formula	space group	system	functional	remark	result
rhombohedral Ba2Mg3Ag	R-3m	-	SevenNet-l3i5 (machine-learned potential)	without LO-TO splitting	highest optical phonon frequency at Γ 202 cm-1
tetragonal CaMgSi2N4	I-4	-	HLE17	doubtful	directionally averaged hole effective mass (harmonic mean) 2.536 m_0
orthorhombic NbVW2	Cmmm	-	hybrid DFT (HSE06)	-	lowest optical phonon frequency at Γ (imaginary shown as negative) 87.88 cm-1
rhombohedral MgSe	R3m	+1% uniaxial strain along [1-100]	revTPSS	-	average volume per atom 26.6 Å3/atom
rhombohedral Cu2SnSb	R3m	on the lattice of Au2SnSb	DFT-PBEsol	-	ρλ perpendicular to the c-axis 10.37 10⁻¹⁶ Ω m²; bulk resistivity × MFP, c direction 10.07 10⁻¹⁶ Ω m²
hexagonal Y2Pt2Te	P-6m2	-	PET-OMat-S (machine-learned potential)	-	average volume per atom 25.7 Å3/atom
HfZr2Se3Te3	P3m1	-	r²SCAN+D3(BJ)	without LO-TO splitting	highest optical phonon frequency at Γ 245 cm-1
hexagonal HfZrSnC	P63mc	-	MACE-MPA-0 (machine-learned potential)	without LO-TO splitting	highest optical phonon frequency at Γ 462 cm-1
InGaAl2N4	P-42m	+2.4% biaxial strain in the (110) plane	PET-OMat-S (machine-learned potential)	-	mean phonon thermal conductivity κ_ph at a temperature of 300 K 60.23 W/(m K); lattice contribution to the thermal conductivity normal to the c axis at 300 K 64.92 W/(m K); c-axis component of the lattice thermal conductivity tensor at 300 K 50.86 W/(m K); average κ_L at 300 K (isotopically pure) 61.13 W/(m K)
InO	I4/mmm	-	DFT-PBEsol	-	average volume per atom 18.2 Å3/atom
monoclinic ordered LaYTe0.5Se1.5At2	Cm	-	rev-vdW-DF2	-	theoretical band gap E_g 1.67 eV
trigonal ordered W0.25Mo0.75SeTe	P3m1	+1.12% shear strain between [1-100] and [11-20]	revPBE0+SOC	-	theoretical smallest direct gap 1.143 eV
trigonal MgYZnGe2	P3m1	-	DFT (r2SCAN)	-	phonon-limited basal-plane resistivity at 300 K 18.11 uOhm cm; ρ_c (phonon-limited, 300 K) 19.00 uOhm cm; λ 0.362; mean free path l_e of conduction electrons at 300 K 9.285 nm
NaInSnF6	P312	-	DFT-PBEsol	-	static dielectric constant κ 9.4
orthorhombic KHg2BSe2S2	Pmn21	-	DFT-PBEsol	-	E_f -0.42 eV atom⁻¹
MgYNi2Bi2	P-3m1	-	AM05	-	average volume per atom 19.7 Å3/atom
orthorhombic ordered ZrZnAl0.5In1.5	Fmmm	-	PET-OMat-S (machine-learned potential)	-	polycrystalline transverse sound velocity 2.653 km s⁻¹; Debye temperature (elastic) 325.0 K
orthorhombic Ge5Si2C	Cmm2	-	DFT-PBEsol	without LO-TO splitting	highest optical phonon frequency at Γ 585 cm-1
tetragonal Y3Zn	P4/mmm	-	r²SCAN+SOC	-	average volume per atom 28.2 Å3/atom
Mg2PbS3	P-3m1	-	SCAN+rVV10	-	average volume per atom 20.2 Å3/atom
rhombohedral ordered In0.5GaAl0.5O3	R-3	at 5 GPa	hybrid DFT (HSE06)	-	theoretical band gap E_g 4.61 eV
trigonal HfV2C3	P-3m1	-	WC	-	DOS within ~0.2 eV of E_F 0.392 states/eV per atom
RbK2OCl	P4/mbm	-	DFT-PBEsol	-	m_e* 0.38 m_0
rhombohedral MgPb3SnSe5	R3m	-	DFT (r2SCAN)	-	average volume per atom 27.3 Å3/atom